Calculated properties

r2SCAN+rVV10 gives rhombohedral Ba2IrGe [No. 160] a shear modulus μ of 6 GPa and an elastic modulus (E) of 17 GPa.
r²SCAN gives tetragonal ordered ZnSe0.25S0.75 [No. 121] a cell volume per atom of 20.3 Å^3/atom.
r²SCAN gives rhombohedral TbNi6Ge4 [No. 166] a r2SCAN full-QHA average linear CTE at 300 K of 22.1 10⁻⁶/K, a degree of cancellation of the positive thermal expansivity contribution by negative-γ phonon modes at T = 300 K (r2SCAN meta-GGA) of 0.00 % and a per-kelvin thermal expansion mismatch stress on a silicon wafer (using the r2SCAN expansivity) of 2.72 MPa/K.
r²SCAN gives tetragonal ScV2Al4 [No. 139] a magnetization M of 0.00 μB/atom.
r²SCAN predicts that orthorhombic Sr2ZnSi3 [No. 44] has a magnetization M of 0.00 μB/atom.
HSE06 gives monoclinic Li4VO4F [No. 9] an electron complexity factor (HSE06) of 1.4, a minimum eigenvalue of the electron effective mass tensor at the HSE06 level of 6.44 m_e, a min[E_CB2(k) − E_CB1(k)] for k near the CBM (HSE06) of 0.03 eV, an assured electron complexity factor (HSE06) of 1.4, an assured electron density-of-states effective mass (HSE06) of 9.53 m_e and a minimum direct CB1–CB2 splitting near the CBM (HSE06, up to 5 eV) of 0.03 eV.
r2SCAN+rVV10 gives triclinic RbSb2Se4 [No. 2] a magnetization M of 0.00 μB/atom.
r²SCAN predicts that AuInS2 [I-42d] (remark: without spin-orbit coupling) has a calculated bandgap energy of 0.00 eV.
G0W0 from r2SCAN gives Au2InGa2 [P-3m1] a G0W0 quasiparticle lifetime of electrons 2 eV above the Fermi level of 11.7 fs, a G0W0 electron inelastic mean free path at 2 eV of 13.0 nm, a G0W0 electron inelastic mean free path at 5 eV of 2.5 nm, a G0W0 quasiparticle lifetime of holes 2 eV below the Fermi level of 10.6 fs and an inelastic scattering length of holes at 2 eV in the G0W0 approximation of 11.1 nm.
r²SCAN gives Cu5Ge [P-62m] a middle principal plasma frequency normalised by the highest of 0.83, a flat-surface absorptance averaged over the solar spectrum of 27 %, a luminous transmittance in daylight (10 nm film) of 35 %, a plasmonic figure of merit −ε′/ε″ at 633 nm of 1.31, a R(633 nm) of 76 % and a reflectance difference between polarizations at 633 nm of 11 points.
r2SCAN's bands fitted to HSE06's (with spin-orbit coupling) gives rhombohedral ordered Sn0.2Ge0.8Te0.8Se0.2 [No. 160] an Eg used (HSE06+SOC) of 0.53 eV.
HSE06 predicts that tetragonal BaTe2 [No. 140] has a magnetization M of 0.00 μB/atom.